Simulation summary

compound	space group	system	theory	remark	lowest optical phonon at the zone centre (negative if imaginary) [cm⁻¹]
NiLi2Sr	Cmcm	-	DFT (PBEsol)	-	55.19
Co3Pt	I4/mmm	-	MEAM (force field)	-	103.6
La4AsSe3	R-3m	-	PET-OMat-S (machine-learned potential)	-	59.99
ZnSn2PbS4	Pmm2	-	SevenNet-0 (machine-learned potential)	-	-144.0
cubic double perovskite BYNO	-	+1.6% biaxial strain parallel to (001)	r2SCAN meta-GGA	-	-79.37
Cs3GaF6	I4/mmm	-	SevenNet-l3i5+D3(BJ) (machine-learned potential)	-	-109.1
AlPd7	I4/mmm	-	SevenNet-l3i5 (machine-learned potential)	-	89.73
CoCuSe2	P-4m2	-	rVV10	not the ground state	96.18
Ti2RuNi2Pt5	P4/mmm	-	DFT (PBEsol)	-	47.42
Mg8SeTe7	Pmm2	-	PET-OMat-S+D3(BJ) (machine-learned potential)	-	24.31
Al2TiY3O9	P-3m1	-	MACE-MPA-0 (machine-learned potential)	-	-210.7
SnPb3SSe3	I4mm	-	MACE-MPA-0 (machine-learned potential)	-	-28.54